{"compound": "SbAsTe3", "space_group": "C2/m", "method": "optB86b-vdW", "formation enthalpy [eV/atom]": -0.05}
{"compound": "Ga6PAs2Sb3", "space_group": "P1", "method": "PET-MAD-S 1.6 (machine-learned potential)", "formation enthalpy [eV/atom]": -0.31}
{"compound": "Hg2Cd2MgTe5", "space_group": "C2/m", "method": "GGA-PBEsol", "formation enthalpy [eV/atom]": -0.27}
{"compound": "ordered HgSe0.75S0.25", "space_group": "Cc", "method": "PET-MAD-S 1.6+D3(BJ) (machine-learned potential)", "formation enthalpy [eV/atom]": -0.25}
{"compound": "Ir8Fe", "space_group": "I4/mmm", "method": "PET-OMat-S (machine-learned potential)", "formation enthalpy [eV/atom]": -0.02}
{"compound": "Ag4Co3Sr2", "space_group": "Fmmm", "method": "HSE", "remark": "not the ground state; doubtful", "formation enthalpy [eV/atom]": -0.07}
{"compound": "NiTiLa", "space_group": "Pnma", "method": "r²SCAN", "formation enthalpy [eV/atom]": -0.13}
{"compound": "ZrTaCr2C4", "space_group": "P2/m", "method": "GGA-PBEsol", "remark": "not the ground state", "formation enthalpy [eV/atom]": -0.29}
{"compound": "carbon ditelluride", "space_group": "Pnma", "method": "rVV10", "formation enthalpy [eV/atom]": 1.08}
{"compound": "Hf3Ga5", "space_group": "Pmmm", "method": "HSE", "remark": "doubtful: it includes the strain energy of another functional's geometry", "formation enthalpy [eV/atom]": -0.49}
{"compound": "Mn2TiB4", "space_group": "Immm", "method": "PET-OMat-S (machine-learned potential)", "formation enthalpy [eV/atom]": -0.71}
{"compound": "Ca6SSe3Te2", "space_group": "C2/m", "method": "HSE", "formation enthalpy [eV/atom]": -2.07}